Computed values

Crystal, Space group, Case, Functional, Remark, Result
amorphous Si3N4 with 4.3 NH2 and 4.3 NH per nm², -, "reaction N-H* + Ru(PhEt)(Et-chd) → N-Ru(Et-chd)(PhEt·H)* (Ru(PhEt)(Et-chd) = (1-ethyl-1,4-cyclohexadiene)(ethylbenzene)ruthenium) at a full inhibitor layer of acetylacetone (enol) (bound by Hacac + NH2* → C5H7O2* + NH3; 3.4 per nm²), less one molecule per cell,, 1.16 nm² cell, gas at 10 Pa", transition-state theory on HSE06-D3(BJ)//r²SCAN+rVV10, not checked against measurements; a higher saddle may lie on the way; its edge-sharing tetrahedra may be unusually reactive; one patch of a glass that a learned potential made; the slab has a lower form; with estimated vibrations, base-10 logarithm of the unimolecular rate constant from the adsorbed state in s⁻¹ at 250 °C -16.4
gaseous tungsten hexafluoride (WF6), -, "W atom (bonded to 6 F), isolated molecule", r²SCAN on r²SCAN+rVV10 geometries, -, "ground-state partial charge on W from Bader analysis 3.43 e; Q_Bader of W (final state, incl. core-hole charge) 3.32 e"
polar Pca2₁ ZrO₂ containing Gd on 6.25% of cation sites together with compensating O-site vacancies on 1.56% of O sites, -, "in-plane cell vectors of the polar phase's (001) plane scaled by +2% biaxial strain, own orientation of lowest energy, one special quasi-random Zr₃₀Gd₂O₆₃ cell", r²SCAN+rVV10, -, mean qB(Gd) 2.22 e; mean qB(Zr) 2.69 e; mean qB(O) -1.35 e
hexagonal tantalum(III) nitride, P-6m2, "migration of the hydrogen interstitial, w/o tunneling, ∥ [001] (fastest axis), P_H₂ = 1 bar, hypothetical dilute solid solution with no compound formed", RPBE + harmonic transition-state theory on rescaled r²SCAN geometries and vibrations, not checked against measurements, log₁₀ of the permeability Φ (atoms m⁻¹ s⁻¹) at 100 °C -17.2; log₁₀ of the permeability Φ (atoms m⁻¹ s⁻¹) at 400 °C -0.7; log₁₀ of the permeability Φ (atoms m⁻¹ s⁻¹) at 800 °C 6.9
surface-hydroxylated anatase TiO₂(001) (4.7 OH_t/nm²), -, "C atom (in C6H6N; bonded to H and 2 C; one of 5 alike) of the adsorbed product of the step OH* + aniline → NHPh* + H2O, surface concentration Γ = 0.78 nm⁻²", r²SCAN on r²SCAN+rVV10 geometries, the real surface's full reconstruction is left out; the product may have lower forms, "ground-state partial charge on C from Bader analysis -0.03 e; Q_Bader of C (final state, incl. core-hole charge) -1.26 e; extra electrons in the adsorbate's Bader volumes with the core hole relative to the ground state (overestimate of charge transfer) 0.23; highest minus lowest initial-state C 1s core-level shift (CLS) among like atoms 0.25 eV"
hcp Ru(0001) / Ir2Si-terminated MnP-type IrSi(101) junction, -, "bottom-up layer order, 12:3 surface-cell ratio, up to 2.1% applied strain, close-packed rows parallel", r²SCAN + Landauer transport, this method missed its lab check on sharp joins of pure metals; an idealized interface; may not be converged; it has moments that may be an artifact, resistance–area product (RA) 5.39 fΩ m²; average reflection probability R for electrons incident from the lower Ru side 92.4 %; ⟨R⟩ from the top IrSi side 42.8 %; specific Landauer conductance (per unit area) 0.1255 ×10¹⁵ S/m²
tetragonal (P42/nmc) ZrO2 with Y on 12.5% of the cation sites and Mo on 6.25% of the cation sites, -, "stress-free, one quasi-random Zr26Y4Mo2O64 cell", r²SCAN+rVV10, not checked against measurements, "shortest lattice parameter of the pseudocubic cell 5.113 Å; pseudocubic lattice parameter bpc, with apc ≤ bpc ≤ cpc 5.131 Å; longest pseudocubic axis 5.213 Å"
HfO2, Pca21, "interstitial H, net spin 1 μB at charge 0 and 0 μB at charge -1, in a metastable form at charge 0", HSE, one charge is never the lowest (negative U); such values missed their lab check, emission FWHM at 0 K for electron capture in charge state 0 0.69 eV; full width at half maximum of the emission band at 0 K for hole capture at charge -1 0.53 eV
orthorhombic titanium monosilicide, Pnma, "freestanding (100) thin film (t = 1.3 nm), 16 atomic layers, Ti termination top and bottom, bulk-truncated d12(Ti–Si) = 0.86 Å", r²SCAN, this method missed its lab check on elements' work functions, work function 2.88 eV
amorphous In-Ga-O with In:Ga = 1:2, -, "Ga atom (bonded to 5 O; 3.72 Å from the defect) at interstitial H (charge -1; as H on metal; nearest metals Ga at 1.5 Å, Ga at 2.2 Å, Ga at 2.8 Å, Ga at 3.1 Å and Ga at 3.7 Å)", HSE06 on r²SCAN geometries, such values missed their lab check; a learned potential made the glass; usually not the lowest form at this charge; includes a lasting rearrangement of the glass, ⁷¹Ga NMR quadrupolar coupling parameter C_Q -30.3 MHz
"C vacancy near the SiO₂/4H-SiC interface, with SiO₂ on both polar faces", -, "site bound to 4 Si in 4H-SiC, 6.4 Å from interface 1, where its (0001) silicon face meets SiO₂", HSE, one site in one model; this method missed its lab check; includes rebonding, "ε_vert(-1 → -2) − E_VBM of 4H-SiC 3.43 eV; E_rel (q: -1 → -2, after the vertical transition) 0.67 eV; ε_vert(-2 → -1) − E_VBM of 4H-SiC 2.13 eV; E_rel (q: -2 → -1, after the vertical transition) 0.62 eV; total mass-weighted displacement, -1/-2 6.3 amu^½ Å"
Sn-alloyed polar Pca2₁ ZrO₂ with Sn on 6.25% of cation sites, -, "zero stress, single Zr₃₀Sn₂O₆₄ SQS, single domain, axis 1 ∥ long axis, axis 3 ∥ P (fluorite reference)", r²SCAN+rVV10, not checked against measurements, elastic stiffness C44 87 GPa; elastic stiffness C55 82 GPa; elastic stiffness C66 123 GPa
"SiO₂ (amorphous, 4.1 surface OH per nm²)", -, "Si atom (in a molecule with no bond to the surface; bonded to 3 O and C) of intact adsorbed Si(nPr)(OMe)3, surface concentration Γ = 0.69 nm⁻²", PBEsol ΔSCF on r²SCAN+rVV10 geometries, "its lab check passed, but had no case like this; one small patch, and a learned potential made the glass; the surface is metastable, as it has a lower form", silicon 2p3/2 ionisation energy referred to the adsorbate-free surface's vacuum level after calibration against a single measured line 107.32 eV; ΔEB(Si 2p3/2) relative to the substrate line -1.27 eV
surface-bound CO₂ on aluminum-terminated Al₃Ti(110), -, -, rev-vdW-DF2, -, "shortest O-Al distance (adsorbate O, surface Al) 1.85 Å; shortest C-Ti distance (adsorbate C, surface Ti) 2.30 Å; shortest C-Al distance (adsorbate C, surface Al) 2.44 Å; length of the O–C bond in the adsorbed state 1.32 Å"
"Cu₂O(100) with a bridging OH density of 5.6 nm⁻², as a model of the native oxide on Cu", -, "bis(cyclopentadienyl)ruthenium adsorbed, surface cell area 1.43 nm², p = 10 Pa", transition-state theory on r²SCAN+rVV10, not checked against measurements, "log10 of the equilibrium fractional coverage by the intact molecule at 250 °C, ignoring reactions -4.5"
Mo(110) slab with a p(2×1) array of O adatoms in threefold-coordinated hollows (½ monolayer), -, "C atom (in C2H5; bonded to 3 H and C) of reacted ZnEt2 (split into C2H5Zn (on Mo) and C2H5 (on Mo)), surface concentration Γ = 0.89 nm⁻²", r²SCAN on r²SCAN+rVV10 geometries, other products may be lower, "ground-state partial charge on C from Bader analysis -0.02 e; Q_Bader of C (final state, incl. core-hole charge) -1.13 e; extra electrons in the adsorbate's Bader volumes with the core hole relative to the ground state (overestimate of charge transfer) 0.50"